## CuInP2S6-type monolayer of CuGaP2S6 in its polar form, dipole up, D/ε0 applied along the layer normal, positive up, atoms held in place
DFT (PBEsol) results
remark: not checked against measurements
α$_⊥$/(ε_0A) (electronic polarizability normalized by area A, slope of potential step vs. field): 5.11 Å